Calculated properties

* clean Cu(111), surface Cu atom (bonded to 9 Cu, and to N of the adsorbate; 0.2 Å above the adsorbate-free surface's top heavy atom) beside intact adsorbed MeNH2, surface coverage 1.14 nm⁻²: PBEsol ΔSCF on r2SCAN+rVV10 geometries (remark: its lab check passed, but had no case like this) Cu 2p3/2 core-electron binding energy (CEBE) from EF on a scale anchored to one measured line 932.53 eV, copper 2p3/2 core-electron binding energy shift (ΔCEBE) from the same level in the substrate -0.28 eV